First-principles data

Crystal	Symmetry	Case	Functional	Shortest chlorine-silicon distance [Å]	Shortest chlorine-rhodium distance [Å]	Distance from Cl to the nearest ideal Si lattice site (vacant) [Å]	Site-to-site distance d for the Cl jump [Å]
RhSi (rhodium silicide)	No. 62	chlorine diffusing interstitially, at rest Cl takes a site of Si and pushes that atom out, at the highest saddle for diffusion along [010], Cl next to 3 Si and 2 Rh, host Si displaced off the lattice sites	r2SCAN	2.15	2.29	1.36	2.25